Simulation summary

[DFT (LDA)] Mg2Hg5Te7 (magnesium mercury telluride) (Cm): calculated gap between filled and empty levels = 0.000 eV